Formula & System & Theory & Remark & Average length of the bonds undergoing the stretching vibration [Å] \\
\hline
amorphous SiO2 with 4.1 OH per nm² & band of the O-H stretch of hydrogen-bonded OH bonded to Si (one mode per cell) at the reacting site after the step O-H* + (O)2MoCl3* → (O)3MoCl2* + HCl (earlier: MoCl5 binds at O-H and loses Cl as HCl, then the grafted group loses Cl as HCl to another O-H), 1.5 nm² cell & DFT-PBEsol & one small patch, and a learned potential made the glass; the product may have lower forms & 0.991 \\